Simulation summary

## Sr6Nb2O11 (P1, no. 1)
r2SCAN results
bandgap pressure coefficient αP: 15.3 meV/GPa
calculated bandgap volume deformation potential αV: -1.51 eV
calculated slope of the minimum direct gap vs. ln(V/V0): -1.53 eV
bulk modulus of elasticity: 98.3 GPa

## Dy2VO5 (P2_1/c, no. 14)
r2SCAN+U results
remark: 4f levels left out; 4f moments left out
bandgap pressure coefficient αP: 12.6 meV/GPa
calculated bandgap volume deformation potential αV: -1.35 eV
calculated slope of the minimum direct gap vs. ln(V/V0): -1.44 eV
relative change in magnetic moment per unit volumetric strain, (dM/M)/(dV/V): -0.04
bulk modulus of elasticity: 107 GPa

## PtGaF6 (P-1)
r2SCAN results
bandgap pressure coefficient αP: -13.5 meV/GPa
calculated bandgap volume deformation potential αV: 0.55 eV
calculated slope of the minimum direct gap vs. ln(V/V0): 0.25 eV
relative change in magnetic moment per unit volumetric strain, (dM/M)/(dV/V): -0.06
bulk modulus of elasticity: 40.8 GPa

## Y3AlO6 (Cmc2_1, no. 36)
r2SCAN results
bandgap pressure coefficient αP: 24.4 meV/GPa
calculated bandgap volume deformation potential αV: -3.70 eV
bulk modulus of elasticity: 151 GPa

## BaRhTaO6 (P312, no. 149)
r2SCAN results
bandgap pressure coefficient αP: -4.8 meV/GPa
calculated bandgap volume deformation potential αV: 0.42 eV
calculated slope of the minimum direct gap vs. ln(V/V0): 0.42 eV
relative change in magnetic moment per unit volumetric strain, (dM/M)/(dV/V): 0.16
bulk modulus of elasticity: 88.8 GPa

## molybdenum oxytetrafluoride (MoOF4) (P2_1/c, no. 14)
r2SCAN+rVV10 results
bandgap pressure coefficient αP: -62.1 meV/GPa
calculated bandgap volume deformation potential αV: 1.04 eV
calculated slope of the minimum direct gap vs. ln(V/V0): 0.92 eV
bulk modulus of elasticity: 16.8 GPa

## TiTe5 (Cm, no. 8)
r2SCAN+rVV10 results
bandgap pressure coefficient αP: -80.5 meV/GPa
calculated bandgap volume deformation potential αV: 1.71 eV
calculated slope of the minimum direct gap vs. ln(V/V0): 0.26 eV
bulk modulus of elasticity: 21.3 GPa

## Cu2FeGaO4 (P-3m1)
r2SCAN+U results
bandgap pressure coefficient αP: -6.2 meV/GPa
calculated bandgap volume deformation potential αV: 0.97 eV
calculated slope of the minimum direct gap vs. ln(V/V0): 0.76 eV
relative change in magnetic moment per unit volumetric strain, (dM/M)/(dV/V): 0.06
bulk modulus of elasticity: 157 GPa

## C7H7LiO4 (P21/c)
r2SCAN+rVV10 results
bandgap pressure coefficient αP: -121 meV/GPa
calculated bandgap volume deformation potential αV: 1.82 eV
calculated slope of the minimum direct gap vs. ln(V/V0): 1.84 eV
bulk modulus of elasticity: 15.0 GPa

## NaP7 (I41/acd)
r2SCAN results
bandgap pressure coefficient αP: -20.8 meV/GPa
calculated bandgap volume deformation potential αV: 0.38 eV
calculated slope of the minimum direct gap vs. ln(V/V0): 0.29 eV
bulk modulus of elasticity: 18.1 GPa

## Cs3Al2F9 (P63/mmc)
r2SCAN results
bandgap pressure coefficient αP: 179 meV/GPa
calculated bandgap volume deformation potential αV: -4.59 eV
calculated slope of the minimum direct gap vs. ln(V/V0): -5.45 eV
bulk modulus of elasticity: 25.6 GPa

## Zn2PN3 (Cmc2_1, no. 36)
r2SCAN results
bandgap pressure coefficient αP: 36.9 meV/GPa
calculated bandgap volume deformation potential αV: -7.21 eV
calculated slope of the minimum direct gap vs. ln(V/V0): -6.29 eV
bulk modulus of elasticity: 196 GPa

## Sr2CaSnTe4 (P2/m, no. 10)
r2SCAN+rVV10 results
bandgap pressure coefficient αP: -104 meV/GPa
calculated bandgap volume deformation potential αV: 4.13 eV
calculated slope of the minimum direct gap vs. ln(V/V0): -0.06 eV
bulk modulus of elasticity: 39.8 GPa

## C14H8AgN3O3 (P-1, no. 2)
r2SCAN+rVV10 results
bandgap pressure coefficient αP: 100 meV/GPa
calculated bandgap volume deformation potential αV: -1.38 eV
calculated slope of the minimum direct gap vs. ln(V/V0): -1.33 eV
bulk modulus of elasticity: 13.8 GPa

## CoMn3O8 (P63mc)
r2SCAN+U results
bandgap pressure coefficient αP: -14.4 meV/GPa
calculated bandgap volume deformation potential αV: 2.24 eV
calculated slope of the minimum direct gap vs. ln(V/V0): 2.16 eV
relative change in magnetic moment per unit volumetric strain, (dM/M)/(dV/V): 0.61
bulk modulus of elasticity: 156 GPa

## Sr3Si2As4 (C2/c, no. 15)
r2SCAN+rVV10 results
bandgap pressure coefficient αP: -53.1 meV/GPa
calculated bandgap volume deformation potential αV: 2.57 eV
calculated slope of the minimum direct gap vs. ln(V/V0): 2.57 eV
bulk modulus of elasticity: 48.3 GPa

## Cs2Li2SiO4 (P-1)
r2SCAN results
bandgap pressure coefficient αP: 181 meV/GPa
calculated bandgap volume deformation potential αV: -7.28 eV
calculated slope of the minimum direct gap vs. ln(V/V0): -7.59 eV
bulk modulus of elasticity: 40.1 GPa

## CuTaF6 (R-3, no. 148)
r2SCAN results
bandgap pressure coefficient αP: -20.4 meV/GPa
calculated bandgap volume deformation potential αV: 0.30 eV
calculated slope of the minimum direct gap vs. ln(V/V0): 0.17 eV
bulk modulus of elasticity: 14.8 GPa

## rubidium tetrafluoroberyllate (Rb2BeF4) (Pnma, no. 62)
r2SCAN results
bandgap pressure coefficient αP: 200 meV/GPa
calculated bandgap volume deformation potential αV: -6.48 eV
calculated slope of the minimum direct gap vs. ln(V/V0): -6.48 eV
bulk modulus of elasticity: 32.5 GPa

## CrV2(PO4)3 (C2/c, no. 15)
r2SCAN+U results
bandgap pressure coefficient αP: 36.0 meV/GPa
calculated bandgap volume deformation potential αV: -5.72 eV
calculated slope of the minimum direct gap vs. ln(V/V0): -5.86 eV
relative change in magnetic moment per unit volumetric strain, (dM/M)/(dV/V): 0.30
bulk modulus of elasticity: 159 GPa

## calcium formate (C2H2CaO4) (P4_32_12, no. 96)
r2SCAN+rVV10 results
bandgap pressure coefficient αP: -52.7 meV/GPa
calculated bandgap volume deformation potential αV: 1.72 eV
calculated slope of the minimum direct gap vs. ln(V/V0): 1.23 eV
bulk modulus of elasticity: 32.6 GPa

## NiCoCr4S8 (F-43m)
r2SCAN results
bandgap pressure coefficient αP: -40.6 meV/GPa
calculated bandgap volume deformation potential αV: 3.67 eV
calculated slope of the minimum direct gap vs. ln(V/V0): 1.99 eV
relative change in magnetic moment per unit volumetric strain, (dM/M)/(dV/V): 0.55
bulk modulus of elasticity: 90.3 GPa

## KNi(SeO4)2 (P-1)
r2SCAN+U results
bandgap pressure coefficient αP: 27.3 meV/GPa
calculated bandgap volume deformation potential αV: -0.73 eV
calculated slope of the minimum direct gap vs. ln(V/V0): -0.68 eV
relative change in magnetic moment per unit volumetric strain, (dM/M)/(dV/V): 0.84
bulk modulus of elasticity: 26.7 GPa

## CsCl4 (P21/c)
r2SCAN+rVV10 results
bandgap pressure coefficient αP: 11.1 meV/GPa
calculated bandgap volume deformation potential αV: -0.13 eV
calculated slope of the minimum direct gap vs. ln(V/V0): -0.26 eV
bulk modulus of elasticity: 12.0 GPa

## Ba2Ni(BO3)2 (C2/m, no. 12)
r2SCAN+U results
bandgap pressure coefficient αP: 40.1 meV/GPa
calculated bandgap volume deformation potential αV: -3.41 eV
relative change in magnetic moment per unit volumetric strain, (dM/M)/(dV/V): -0.02
bulk modulus of elasticity: 84.8 GPa

## MnTa2F12 (P-1, no. 2)
r2SCAN+U+rVV10 results
bandgap pressure coefficient αP: -104 meV/GPa
calculated bandgap volume deformation potential αV: 2.23 eV
calculated slope of the minimum direct gap vs. ln(V/V0): 2.49 eV
relative change in magnetic moment per unit volumetric strain, (dM/M)/(dV/V): 0.00
bulk modulus of elasticity: 21.5 GPa

## Na2NiCrF7 (Imma, no. 74)
r2SCAN+U results
bandgap pressure coefficient αP: 22.2 meV/GPa
calculated bandgap volume deformation potential αV: -1.49 eV
calculated slope of the minimum direct gap vs. ln(V/V0): -1.78 eV
relative change in magnetic moment per unit volumetric strain, (dM/M)/(dV/V): 0.02
bulk modulus of elasticity: 67.3 GPa

## C13H20O2 (Cc)
r2SCAN+rVV10 results
bandgap pressure coefficient αP: -60.3 meV/GPa
calculated bandgap volume deformation potential αV: 0.64 eV
calculated slope of the minimum direct gap vs. ln(V/V0): 0.66 eV
bulk modulus of elasticity: 10.7 GPa

## K3TmV2O8 (P-3m1, no. 164)
r2SCAN results
remark: 4f levels left out
bandgap pressure coefficient αP: 8.5 meV/GPa
calculated bandgap volume deformation potential αV: -0.43 eV
calculated slope of the minimum direct gap vs. ln(V/V0): -0.42 eV
bulk modulus of elasticity: 50.7 GPa

## NaBeSb (P6_3/mmc, no. 194)
r2SCAN results
bandgap pressure coefficient αP: 1.7 meV/GPa
calculated bandgap volume deformation potential αV: -0.05 eV
calculated slope of the minimum direct gap vs. ln(V/V0): -0.10 eV
bulk modulus of elasticity: 30.5 GPa

## antimony sulfobromide (SbSBr) (Pnma, no. 62)
r2SCAN+rVV10 results
bandgap pressure coefficient αP: -47.9 meV/GPa
calculated bandgap volume deformation potential αV: 1.08 eV
calculated slope of the minimum direct gap vs. ln(V/V0): -0.03 eV
bulk modulus of elasticity: 22.6 GPa

## cesium hexachloroniobate(V) (CsNbCl6) (C2/c, no. 15)
r2SCAN+rVV10 results
bandgap pressure coefficient αP: -33.4 meV/GPa
calculated bandgap volume deformation potential αV: 0.49 eV
calculated slope of the minimum direct gap vs. ln(V/V0): 0.41 eV
bulk modulus of elasticity: 14.8 GPa